Calculations on initially bare bixbyite-type In2O3(111) after O → 2 Br exchange at 1.7 O sites per nm² (simulation cell with a 1.78 nm² cross-section parallel to the surface) with r2SCAN+rVV10 yield a valence-band maximum (VBM) of the upper half-slab on the absolute vacuum scale of -7.41 eV and a conduction band edge of the slab's upper half on the absolute (vacuum) scale of -5.48 eV.